Calculated properties

Ge1 Si1 W2(11$\bar{2}$0) surface in P$\bar{6}$m2, 6.3 Å thin film by PBEsol -> γ$_{surf}$ 1.84 J/m2
HfZrS2Se2 in C2/m, sheet, 2 layers by PBE+D3(BJ) -> cleavage energy 0.43 J/m2
TaAl$_3$ (tantalum trialuminide) in Pm$\bar{3}$m by LDA -> average DOS within approximately ±0.4 eV of the Fermi level 0.566 states/eV per atom
CdHgZn6S8 in P3m1, neutral S vacancy (site 1 of 8), 48-atom cell, from the pure elements by PBE+D4 (remark: doubtful: it includes the strain energy of another functional's geometry) -> defect formation enthalpy ΔH$_f$ 1.84 eV
Ca1 Mg1 Te2 in P3m1, V$_{\mathrm{Ca}}$ (q = 0), in-plane strain: +1.2% biaxial, plane: (0001), cell size: 36 atoms, μ$_i$ = μ$_i$(pure element) by PBEsol -> defect formation enthalpy ΔH$_f$ 4.77 eV
Ag3 V1(111) surface in Pm$\bar{3}$m, 7.2 Å thin film by PBE -> mean NN distance 2.876 angstrom, geometric slab thickness excluding atomic radii 4.768 angstrom, minimum nearest-neighbour distance 2.842 angstrom
Al1 In1 Nb6 in Pm$\bar{3}$ by SCAN -> average DOS within approximately ±0.4 eV of the Fermi level 1.156 states/eV per atom
O4 Sn3 Zn1 in Pmm2 by LDA -> atomic volume 16.7 Å^3/atom